Crystal & Space group & System & Method & Result \\
\hline
MgPScY$_2$ & P4/mmm, No. 123 & - & HISS & minimum optical phonon frequency ω$_{min}$ at the Γ point (imaginary modes negative) 90.99 cm^-1 \\
AgBiO$_8$W$_2$ & I$\bar{4}$, No. 82 & - & MACE-MPA-0 (machine-learned potential) & minimum optical phonon frequency ω$_{min}$ at the Γ point (imaginary modes negative) 15.30 cm^-1 \\
Cd$_4$HgSeTe$_4$ & I$\bar{4}$m2, No. 119 & - & PBEsol & minimum optical phonon frequency ω$_{min}$ at the Γ point (imaginary modes negative) 22.40 cm^-1 \\
BeSnPAs & I212121 & - & r²SCAN & minimum optical phonon frequency ω$_{min}$ at the Γ point (imaginary modes negative) 93.60 cm^-1; Tr(κ$_L$)/3 at room temperature 24.31 W m⁻¹ K⁻¹; κ$_l$,avg (300 K, no isotope scattering) 26.28 W m⁻¹ K⁻¹ \\
Cu$_4$RhZn & F$\bar{4}$3m, No. 216 & - & PET-MAD-S 1.6 (machine-learned potential) & minimum optical phonon frequency ω$_{min}$ at the Γ point (imaginary modes negative) -37.87 cm^-1 \\
BaNiSn$_3$ & I4mm, No. 107 & +2% biaxial (001) strain at constant perpendicular cell length & HSE06 & minimum optical phonon frequency ω$_{min}$ at the Γ point (imaginary modes negative) 72.73 cm^-1 \\
FeMn$_3$Rh$_2$ & P4/mmm, No. 123 & - & PBEsol & minimum optical phonon frequency ω$_{min}$ at the Γ point (imaginary modes negative) 125.3 cm^-1 \\
SrZrAu2 & P4/mmm & on the lattice of SrZrPd2 & PBEsol & minimum optical phonon frequency ω$_{min}$ at the Γ point (imaginary modes negative) 73.67 cm^-1 \\
CdPb$_4$STe$_4$ & R$\bar{3}$m, No. 166 & - & CHGNet 0.3.0 (machine-learned potential) & minimum optical phonon frequency ω$_{min}$ at the Γ point (imaginary modes negative) 13.63 cm^-1 \\
Cu$_3$GaMg$_4$ & P4/mmm, No. 123 & - & SevenNet-l3i5 (machine-learned potential) & minimum optical phonon frequency ω$_{min}$ at the Γ point (imaginary modes negative) 65.31 cm^-1 \\
h-BN & P6$_3$/mmc, No. 194 & [1$\bar{1}$00]–[0001] shear strain: +3% & rev-vdW-DF2 & minimum optical phonon frequency ω$_{min}$ at the Γ point (imaginary modes negative) 90.51 cm^-1 \\
AgLaO & P4/nmm, No. 129 & - & r²SCAN & minimum optical phonon frequency ω$_{min}$ at the Γ point (imaginary modes negative) 44.38 cm^-1 \\
MoNZr & P4/nmm, No. 129 & under 8 GPa pressure & HSE06 & minimum optical phonon frequency ω$_{min}$ at the Γ point (imaginary modes negative) 144.9 cm^-1 \\
HfLaO$_6$Sb & P312, No. 149 & - & r²SCAN & minimum optical phonon frequency ω$_{min}$ at the Γ point (imaginary modes negative) 98.35 cm^-1; one-third of the trace of the high-frequency dielectric tensor 3.814; mean long-wavelength refractive index 1.953; optical birefringence (extraordinary minus ordinary) -0.122 \\
ZnSe & P3m1 & +3% biaxial strain in the (0001) plane & PBEsol & minimum optical phonon frequency ω$_{min}$ at the Γ point (imaginary modes negative) 25.75 cm^-1 \\
AgOSY & R$\bar{3}$m, No. 166 & - & r²SCAN & minimum optical phonon frequency ω$_{min}$ at the Γ point (imaginary modes negative) 75.62 cm^-1 \\
HfTa & Fd$\bar{3}$m, No. 227 & - & PET-OMAD-S (machine-learned potential) & minimum optical phonon frequency ω$_{min}$ at the Γ point (imaginary modes negative) 71.74 cm^-1 \\
A15 Fe & Pm$\bar{3}$n, No. 223 & - & HSE12 & minimum optical phonon frequency ω$_{min}$ at the Γ point (imaginary modes negative) -83.47 cm^-1 \\
Mn3Co4Ge & I4/mmm & - & PET-OMat-S (machine-learned potential) & minimum optical phonon frequency ω$_{min}$ at the Γ point (imaginary modes negative) 164.5 cm^-1 \\
CuGa$_3$P$_2$Te$_2$ & P$\bar{4}$m2, No. 115 & - & r²SCAN & minimum optical phonon frequency ω$_{min}$ at the Γ point (imaginary modes negative) 51.27 cm^-1 \\
AsBaGeRh$_2$ & I4mm, No. 107 & - & HISS+SOC & minimum optical phonon frequency ω$_{min}$ at the Γ point (imaginary modes negative) 81.20 cm^-1 \\
InTlAl3Sb5 & Imm2 & - & PBEsol & minimum optical phonon frequency ω$_{min}$ at the Γ point (imaginary modes negative) 26.88 cm^-1 \\
MgZrIrIn & F-43m & +3% biaxial strain in the (001) plane, other dimensions held & PET-OMat-S (machine-learned potential) & minimum optical phonon frequency ω$_{min}$ at the Γ point (imaginary modes negative) 103.8 cm^-1 \\
K$_2$O$_5$S$_2$ & P2$_1$/m, No. 11 & -2.25% biaxial (001) strain at constant perpendicular cell length & PET-MAD-S 1.6+D3(BJ) (machine-learned potential) & minimum optical phonon frequency ω$_{min}$ at the Γ point (imaginary modes negative) 53.34 cm^-1 \\